TaMnIrAl [F-43m] was studied in MACE-MPA-0 (machine-learned potential), where its lowest optical phonon frequency at Γ (imaginary shown as negative) equals 152.0 1/cm.
orthorhombic Mn3 Pb1 [Cmcm, No. 63] was studied in DFT-PBEsol, where its formation energy equals 0.42 eV atom⁻¹.
Within DFT-PBEsol, tetragonal Al1 Sc1 Zr2 [P4mm, No. 99] is found to have an electrical resistivity at 300 K of 52.0 μΩ-cm.
Within r2SCAN+D4, tetragonal Mg2 Se1 Te1 [P4/mmm, No. 123] is found to have a ⟨ε_∞⟩ of 6.629 and a static refractive index n(0) averaged over directions of 2.575.
BaMgAu2Si2 [P-3m1] was studied in MACE-MPA-0 (machine-learned potential) (remark: without LO-TO splitting), where its ω_max(Γ) equals 227 1/cm.
Within TASK, rhombohedral niobium disulfide [R-3m, No. 166] is found to have a DOS within ~0.2 eV of E_F of 0.585 states/eV per atom and an avg. Fermi velocity v_F of 4.656 10⁵ m/s.
Within PET-MAD-S 1.6 (machine-learned potential), BeZn3S3Te [P3m1] is found to have a stiffness matrix element C44 of 27.84 GPa, a VRH Poisson's ratio of 0.297, a v_L (polycrystal) of 5.050 km/s, a transverse acoustic velocity v_T in polycrystalline form of 2.715 km/s and a Θ_D (elastic) of 330.4 K.
Within HISS, tetragonal Co2 Hf1 Si2 [I4/mmm, No. 139] (sheared by +1.2% between the [100] and [001] axes) (remark: without LO-TO splitting) is found to have an ω_max(Γ) of 542 1/cm.
trigonal C4 Nb2 Si1 Ti1 [P3m1, No. 156] was studied in MS1, where its computed band gap equals 0.00 eV.
orthorhombic Ca1 Se4 Sn3 [Cmmm, No. 65] was studied in PET-OMat-S (machine-learned potential), where its B_0 equals 48 GPa.
monoclinic In2 P1 Sb1 [Cm, No. 8] was studied in SevenNet-l3i5 (machine-learned potential), where its G_H equals 20.65 GPa, its VRH Young's modulus equals 53.71 GPa, its highest phonon frequency at q = 0 for the cell used in the calculation equals 304.5 1/cm, its VRH Poisson's ratio equals 0.301, its empirical-model Hv equals 3.117 GPa and its v_L (polycrystal) equals 3.779 km/s.
Pb2GeSi7 [R3m] (on the lattice of Sn2GeSi7) was studied in PBEsol+SOC, where its computed band gap equals 0.00 eV.
Within DFT (LDA), hexagonal F1 Sc1 Se1 [P63/mmc, No. 194] is found to have a Θ_D (elastic) of 455.1 K.
Within r2SCAN+rVV10, VNi2Ag [P4/mmm] (on the lattice of VPd2Ag) is found to have a DOS within ~0.2 eV of E_F of 1.056 states/eV per atom and an avg. Fermi velocity v_F of 2.487 10⁵ m/s.
Within MACE-MPA-0 (machine-learned potential), orthorhombic Au5 Nb1 [Cmmm, No. 65] (remark: doubtful: it relaxed to a cell whose proportions differ from the given one's by over 8%) is found to have a lowest optical phonon frequency at Γ (imaginary shown as negative) of 52.63 1/cm.
rocksalt magnesium selenide was studied in PBE0, where its computed direct gap E_g,dir equals 4.221 eV. Experiment gives MgSe (zinc blende, F-43m) a band gap of 4.05 eV (300 K).